First-principles data

Calculations on substitutional Y in diamond cubic Si [Fd-3m] with r2SCAN meta-GGA yield a distance from the Y atom to its nearest neighbour, Si (charge +1) of 2.70 Å, a displacement of the Y atom from the lattice site (charge +1) of 1.06 Å, a distance from the Y atom to its nearest neighbour, Si (charge 0) of 2.70 Å, a displacement of the Y atom from the lattice site (charge 0) of 1.02 Å, a distance from the Y atom to its nearest neighbour, Si (charge -1) of 2.72 Å and a displacement of the Y atom from the lattice site (charge -1) of 1.01 Å.